When an O atom (of a hydroxyl; neighbours Ga at 1.94 Å (which has 5 O), In at 2.29 Å (6 O), In at 2.62 Å (6 O); H at 0.972 Å; 0.97 Å from the defect) at interstitial H (charge +1; as a hydroxyl; nearest metals Ga at 2.5 Å, In at 2.7 Å, Ga at 2.9 Å, In at 3.1 Å and Zn at 3.1 Å) in amorphous InGaZnO4 (cooled at 3 K/ps) (1 eV broadening, energy scale calibrated to ZnO's measured peak) is calculated with r2SCAN with a full core hole (remark: not checked against measurements; a learned potential made the glass), the σ_peak (O K-edge absorption, 1st of 2 peaks) is 1.47 Mb and the O K-edge XAS intensity at the top of peak 2 of 2 (as a cross section) is 1.23 Mb.